Calculated properties

PET-OMat-S (machine-learned potential) predicts that ordered GaP0.125As0.75Sb0.125 (R3m) has a volume of 24.2 Å³/atom.

GGA-PBEsol gives Cd2SiTe4 (I-42m) (remark: without LO-TO splitting) a highest zone-center phonon frequency of 359 cm-1.